First-principles data

formula & case & method & remark & l = 0 component of the spin population in the atom's PAW augmentation sphere [electrons] & l = 1 projected spin population in the atom's PAW augmentation sphere [electrons] & d contribution to the atomic spin moment inside the PAW sphere [electrons] \\
\hline
low-density amorphous structure of InGaZnO4 at 4.75 grams per cubic centimetre & In atom (neighbours O at 2.02, 2.04, 2.16, 2.21 and 2.41 Å; nearest metal Ga at 3.11 Å; 4.9 Å from the defect) at an O vacancy (charge +1; the missing O was bonded to 1 In and 3 Zn; nearest metals In at 2.1 Å, Zn at 2.1 Å, Zn at 2.4 Å, Zn at 3.0 Å and Zn at 3.1 Å) & HSE06 on r2SCAN geometries & a learned potential made the glass; it may ionize in a larger cell; this form is never the stable one in HSE06 & 0.004 & 0.003 & 0.001 \\